First-principles data

HISS gives Co1 Pt1 [P4/nmm] a magnetic moment of 1.2 μB/atom. In the lab, Co1 Pt1 (tetragonal, P4/mmm) shows a saturation moment per atom of 1.18 μB.
r²SCAN predicts that VMo2TaTe8 [P3m1] has a magnetic moment of 0.1 μB/atom.
WC gives CoPtNi [P3m1] a magnetic moment of 0.9 μB/atom.
optB86b-vdW gives Os2 Pu1 Sn2 [I4/mmm] a magnetic moment of 1.0 μB/atom.
optB86b-vdW predicts that Mn2 Zn3 Zr1 [P4/mmm] (remark: not the ground state) has a magnetic moment of 1.0 μB/atom.
HSE06 predicts that Co4 P1 Si3 Y2 [P4mm] (+2% axial strain in the [110] direction) has a magnetic moment of 0.2 μB/atom.
r2SCAN+D3(BJ) gives V5 Zr4 [I4/mmm] a magnetic moment of 1.0 μB/atom.
HSE06 gives Cr1 Hf1 Na1 Te4 [Cm] (moments aligned ferromagnetically) a magnetic moment of 0.4 μB/atom.
mBEEF gives O5 Pr2 S2 Ti2 [I4/mmm] a magnetic moment of 0.4 μB/atom.
HSE06 gives Co1 Ir1 Ru4 Si2 [P-4m2] a magnetic moment of 0.8 μB/atom.
optB88-vdW gives Te4 V5 [I4/m] a magnetic moment of 0.1 μB/atom.
MS-B86bl gives Pt2 Ta5 V1 [P-4m2] a magnetic moment of 0.1 μB/atom.
HSE06 gives As1 Er1 Pd1 [F-43m] (at the lattice parameters of ErPdSb) a magnetic moment of 1.0 μB/atom.
SCAN+rVV10 predicts that Al2 Co2 Ir1 Mn2 Pd1 [Imma] has a magnetic moment of 1.2 μB/atom.
PBEsol predicts that Cl5 Cu1 Fr2 [P4/mmm] has a magnetic moment of 0.1 μB/atom.
PBEsol+SOC predicts that Cr1 Ge1 Ni6 [P4/mmm] has a magnetic moment of 0.2 μB/atom.
SCAN+rVV10 predicts that Rb3OsS4 [I4/mmm] has a magnetic moment of 0.1 μB/atom.
HSE06 predicts that RbMgCrCl6 [P312] (spins alternating (0001) planes) has a magnetic moment of 0.0 μB/atom.
WC predicts that Fe7 Ni1 [Cmmm] ((001) plane strained biaxially by +3.6%) has a magnetic moment of 2.0 μB/atom.
optB88-vdW gives Mo3 Se7 Te1 V1 [P3m1] a magnetic moment of 0.1 μB/atom.
r²SCAN predicts that B2 Co1 Ga1 O6 [R-3] (antiferromagnetic order between adjacent (0001) planes) has a magnetic moment of 0.0 μB/atom.
HSE06 gives CaCoSb2 [P4/nmm] (at 8 GPa) a magnetic moment of 0.4 μB/atom.
PBEsol predicts that Co4 Hf5 Mo1 [P4/mmm] (applied [100]–[001] shear of +1.5%) has a magnetic moment of 0.1 μB/atom.
LDA gives CoNiCu6 [Cmmm] a magnetic moment of 0.2 μB/atom.
PBEsol+SOC gives Co1 Mn1 Pt1 V1 [Pmmm] (remark: doubtful) a magnetic moment of 0.3 μB/atom.
PBEsol gives FeNi2B [Pnma] (+1.5% biaxial strain in the (001) plane, other dimensions held) a magnetic moment of 0.7 μB/atom.
PBEsol gives Fe1 Mn3 Pt4 [P2/m] (at the lattice parameters of Mn3FeNi4) a magnetic moment of 1.5 μB/atom.
PBEsol predicts that Cl6 In1 K1 Ti1 Tl1 [R3] (+2% biaxial strain parallel to (11-20), zero out-of-plane strain) has a magnetic moment of 0.1 μB/atom.
HSE06 predicts that Cu3 O8 P2 [P-1] (remark: not the ground state) has a magnetic moment of 0.2 μB/atom.
MS-B86bl predicts that Cd1 Mn1 Zn2 [I4/mmm] has a magnetic moment of 0.0 μB/atom.
PBEsol+SOC gives Ag3 Pr1 Sb2 [P-3m1] a magnetic moment of 0.3 μB/atom.
HSE06+D3(BJ) gives S1 Se1 V1 [Pm] (antiferromagnetic order between adjacent (001) planes) a magnetic moment of 0.0 μB/atom.